1. LiRuCl6 in R-3: DFT-PBEsol (remark: not the ground state) lowest optical phonon frequency at Γ (imaginary shown as negative) 83.90 cm-1
2. La1 Na2 S3 Sc1 Se1 in Pm, #6, biaxial ε∥ = +1%, (010) plane: DFT-r2SCAN lowest optical phonon frequency at Γ (imaginary shown as negative) 63.19 cm-1, average high-frequency dielectric constant 5.266, n_avg (long-wavelength limit, mean over directions) 2.295
3. N2 Si1 in Pa3̄, #205, +1.5% strain along the [110] axis, no transverse cell relaxation: DFT-r2SCAN lowest optical phonon frequency at Γ (imaginary shown as negative) 411.4 cm-1, average high-frequency dielectric constant 5.248, n_avg (long-wavelength limit, mean over directions) 2.291
4. HfPdNiGa intermetallic in F4̄3m, #216: DFT-PBEsol lowest optical phonon frequency at Γ (imaginary shown as negative) 94.48 cm-1
5. titanium indium boride Ti₂InB₆ in R3̄m, #166: DFT-r2SCAN lowest optical phonon frequency at Γ (imaginary shown as negative) 162.7 cm-1
6. SnGe3O6 in R3, at 1 GPa: rVV10 lowest optical phonon frequency at Γ (imaginary shown as negative) 123.3 cm-1
7. ordered Hg₀.₄Zn₀.₆S in R3m, #160: DFT-r2SCAN lowest optical phonon frequency at Γ (imaginary shown as negative) 21.77 cm-1
8. rubidium palladium fluoride Rb₂PdF₆ in P3̄m1, #164, pressure: 5 GPa: DFT-PBEsol lowest optical phonon frequency at Γ (imaginary shown as negative) 96.82 cm-1, average high-frequency dielectric constant 2.788, n_avg (long-wavelength limit, mean over directions) 1.670, signed birefringence (nε − nω) -0.048
9. full-Heusler YPd₂Sn: AM05 lowest optical phonon frequency at Γ (imaginary shown as negative) 68.08 cm-1
10. B1 lead monoselenide, biaxial ε∥ = -0.5%, (110) plane: r2SCAN+rVV10 lowest optical phonon frequency at Γ (imaginary shown as negative) 43.11 cm-1
11. Fe₇Pd intermetallic in Im3̄m, #229: SevenNet-0 (machine-learned potential) lowest optical phonon frequency at Γ (imaginary shown as negative) -55.89 cm-1
12. Ga1 In2 Sn3 Sr2 Zn2 in C2, #5: PET-OMat-S (machine-learned potential) lowest optical phonon frequency at Γ (imaginary shown as negative) 27.67 cm-1